La4Mg3Ge (space group P4/mmm)
functional: DFT (r2SCAN)
bulk modulus K: 39 GPa

La5Sb3 (space group P63/mcm)
functional: r2SCAN+rVV10
La 5d partial density of states at the Fermi level per eV per La atom: 1.07
La 4f partial density of states at the Fermi level per eV per La atom: 0.089
Sb 5s partial density of states at the Fermi level per eV per Sb atom: 0.006
Sb 5p partial density of states at the Fermi level per eV per Sb atom: 0.081

C18H14F2N2Si (space group P-1)
functional: r2SCAN+rVV10
Vzz(Si): -6.21 ×10²¹ V/m²
asymmetry parameter η of the Si EFG tensor: 0.85

Y2NiAl4Ge2 (space group I4/mmm)
functional: DFT (r2SCAN)
ε″ (interband, 3 eV): 17
ε″ (interband, 5 eV): 11

Na2MgCl4 (space group Pbam)
functional: DFT (r2SCAN)
conduction-band effective mass: 0.41 m_e

In2SnBi (space group P4/mmm)
functional: r2SCAN+rVV10
spectral reflectance R(λ) at 450 nm: 80 %
spectral reflectance R(λ) at 550 nm: 79 %
spectral reflectance R(λ) at 633 nm: 77 %
spectral reflectance R(λ) at 650 nm: 77 %

C6H16N2O6P2Pb (space group C2/c)
functional: r2SCAN+rVV10
hole effective mass along c: 1.2 m_e
hole effective mass perpendicular to the bc plane: 9.7 m_e
hole effective mass along b: 14 m_e

Y2Ir3Si (space group R-3m)
functional: DFT (r2SCAN)
remark: metallic, and in good metals electrons carry most of the heat
carrier thermal conductivity at room temperature according to the Wiedemann–Franz law: 21 W/(m K)
K/G: 2.47
speed of sound (longitudinal): 4.81 km/s
transverse acoustic velocity: 2.46 km/s
vm: 2.76 km/s
θD: 317 K
glass limit of κ_lat: 0.81 W/(m K)